Computed values

Task: estimate the r²SCAN result for Sn in place of Ge or Si at the interface of SiO2 on Si0.5Ge0.5(001) (1.62×10¹⁴ per cm²) (remark: energies inside the oxide are probably several eV too high; an idealized interface; this method failed its lab check).
Answer: energy difference ΔE (Ge site in the bulk-like region of Si0.5Ge0.5 minus main interfacial site) 0.15 eV, energy difference ΔE (Si site in the bulk-like region of Si0.5Ge0.5 minus main interfacial site) 0.13 eV, ΔE (replacing Si in Si0.5Ge0.5 atomic layer 6, with respect to the main interface site) 0.12 eV, energy of the impurity replacing Ge in the third atomic layer of Si0.5Ge0.5 with respect to the main interface site 0.00 eV, energy of the impurity replacing Si in the third atomic layer of Si0.5Ge0.5 with respect to the main interface site 0.00 eV and ΔE (substituting for Si in Si0.5Ge0.5 atomic layer 2, relative to the main interface site) 0.18 eV